Simulation summary

crystal	method	remark	thermochemical threshold energy at 0 K [eV]
gas-phase ion-pair formation e⁻ + AlH3(OMe2) → AlH3⁻ + Me2O⁺ + e⁻	PBE0-D3(BJ)//ωB97X-D3(BJ)	not checked against measurements	10.04
process e⁻ + SnCl(NH2)2 → SnCl(NH2)⁻ + NH2 (DEA, gas phase)	B2GP-PLYP-D3(BJ)//ωB97X-D3(BJ)	not checked against measurements	0.30
gas-phase dissociative electron attachment e⁻ + InMe2(NMe3) → InMe(NMe3) + CH3⁻	r2SCAN-D4//ωB97X-D3(BJ)	not checked against measurements	1.37
gas-phase dissociative ionization e⁻ + GeH3(tBu) → GeH2(tBu)⁺ + H + 2 e⁻	CCSD(T)//ωB97X-D3(BJ)	not checked against measurements	10.65
dissociative electron ionisation of an isolated TiCl4 molecule giving neutral TiCl3, Cl⁺ and 2 outgoing electrons	r2SCAN-D4//ωB97X-D3(BJ)	not checked against measurements	17.18
gas-phase ion-pair formation e⁻ + SbCl2(NHMe) → SbCl2⁻ + NHMe⁺ (rearranged) + e⁻	r2SCAN-D4//ωB97X-D3(BJ)	not checked against measurements; a ground state's spin is unsure	6.90
electron-impact ion-pair formation from gas-phase Nb(NH2)4 yielding Nb(NH2)3⁺ and NH2⁻	r2SCAN-D4//ωB97X-D3(BJ)	not checked against measurements	8.91
e + CH2FI → F + CH2I+ + 2e (dissociative ionization, gas phase)	CCSD(T)//ωB97X-D3(BJ)	-	12.82
dissociative attachment process e + CrS3 → S + CrS2⁻ in the gas phase	ωB97M-V//ωB97X-D3(BJ)	not checked against measurements; unsure, as CCSD(T) disagrees; spin-contaminated	-0.54
gas-phase dissociative electron attachment e⁻ + Zn(tBu)2 → Zn(tBu) + tBu⁻	r2SCAN-D4//ωB97X-D3(BJ)	not checked against measurements	2.31
dissociative attachment process e + InClI2 → I + InClI⁻ in the gas phase	ωB97M-V//ωB97X-D3(BJ)	not checked against measurements	-0.77
the gas-phase dissociative ionization e⁻ + ScCl2(SH) → ScCl2 + SH⁺ + 2 e⁻	CCSD(T)//ωB97X-D3(BJ)	not checked against measurements	14.59